First-principles data

sodium nickel dioxide(110) [P2$_{1}$/c], 11.7 Å film by HSEsol (remark: doubtful: this k-mesh is coarse for a metal) => electron affinity 3.43 eV
MgBi$_{2}$O$_{6}$(001) [P4$_{2}$/mnm], 4.9 Å film by PBEsol => electron affinity 6.13 eV
MgZn$_{2}$O$_{3}$(100) [Pmn2$_{1}$], 9.7 Å film by LDA => electron affinity 4.31 eV
RbGeF$_{2}$Cl(010) [P2$_{1}$/m], 15.0 Å film by optB88-vdW => electron affinity 2.37 eV
AcFBrI, neutral actinium vacancy in a sheet, 36-atom cell by PBEsol (remark: doubtful) => electron affinity 6.09 eV
MgCdSSe [Pm], (010) surface, 14.6 Å film by HSE12 => electron affinity 3.61 eV
1T-calcium diiodide, two-dimensional (2D) nanosheet, 1 layer by MGGAC => electron affinity 2.51 eV
CuGaSTe [Cc], (010) surface, 8.0 Å film by PBEsol => electron affinity 3.94 eV
CaC2-type barium dioxide(100), 9.4 Å film by PBEsol => electron affinity 1.95 eV
In$_{2}$Sb$_{4}$Te$_{9}$ [Cm], two-dimensional (2D) nanosheet, 1 layer by HSE06+D3 (remark: doubtful) => electron affinity 4.47 eV
Cd$_{2}$HgTe$_{3}$(100) [Cmc2$_{1}$], 13.8 Å film by HSE06 => electron affinity 3.93 eV
ZnSb$_{2}$(001) [P4$_{3}$2$_{1}$2], 10.5 Å film by HSE06 => electron affinity 3.41 eV
Na$_{3}$Ca$_{2}$TaO$_{6}$(001) [Fddd], 14.6 Å film by PBEsol => electron affinity 0.99 eV
calcium carbonate(001) [P$\bar{1}$], 6.2 Å film by HSE06 => electron affinity 0.96 eV
Al2BAs3 [Imm2], (010) surface, 11.4 Å film by HSE12 => electron affinity 3.71 eV
RbKC2 [Pnma], (010) surface, 5.7 Å film by LDA => electron affinity 1.06 eV
CaBe$_{2}$N$_{2}$(100) [I4/mcm], 11.1 Å film by PBEsol => electron affinity 3.12 eV
zirconium(IV) oxide(001) [C2/m], 13.0 Å film by r²SCAN => electron affinity 3.75 eV [experiment: ZrO2 (phase not stated): electron affinity 2.5 eV]
tetragonal tin(II) oxide, two-dimensional (2D) nanosheet, 3 layers by LDA => electron affinity 4.03 eV [experiment: SnO (P4/nmm): electron affinity 3.8 eV (printed film about 4 nm thick, UPS)]
Li$_{2}$UN$_{2}$(11$\bar{2}$0) [P$\bar{3}$m1], 3.4 Å film by HSE06 (remark: doubtful) => electron affinity 2.10 eV
Pb$_{2}$GeBr$_{6}$ [P$\bar{3}$1m], two-dimensional (2D) nanosheet, 4 layers by rVV10 => electron affinity 4.55 eV
LuSeO$_{3}$F(010) [P2$_{1}$/m], 13.8 Å film by r²SCAN (remark: doubtful: the cells may differ in a second way, such as a distortion that only some of them made, so their differences needn't come from the stated change) => electron affinity 2.63 eV
ordered MgS$_{0.2}$Se$_{0.8}$(010) [Immm], 5.4 Å film by HLE17 => electron affinity 3.59 eV
ordered Sn$_{0.25}$Ge$_{0.75}$(110) [I$\bar{4}$2d], 6.3 Å film, hydrogen-capped by r²SCAN+D3(BJ)+SOC => electron affinity 3.40 eV
ordered Mg$_{0.5}$Cd$_{0.5}$S(010) [Cm], 4.1 Å film by LDA => electron affinity 3.49 eV
BeAg2SnS4 [I-4], (100) surface, 14.1 Å film by LDA => electron affinity 4.22 eV
GaAl$_{4}$P$_{4}$As(010) [Cm], 7.8 Å film by r²SCAN+D4 => electron affinity 4.22 eV
Na4LiI5 [Immm], (001) surface, 11.2 Å film by r²SCAN => electron affinity 1.97 eV
BeZn$_{2}$Te$_{3}$(100) [Imm2], 6.3 Å film by r²SCAN => electron affinity 3.68 eV
CsAcS$_{2}$(11$\bar{2}$0) [R$\bar{3}$m], 11.1 Å film by HLE17 => electron affinity 1.84 eV
Bi$_{2}$OSF$_{2}$(110) [Pmc2$_{1}$], 10.3 Å film by HISS+SOC => electron affinity 4.45 eV
BaLaNiRuO6 [I-4], (100) surface, 5.5 Å film by HSE06 (remark: doubtful: the run may have ended in a false, metastable or unconverged electronic or spin state) => electron affinity 3.63 eV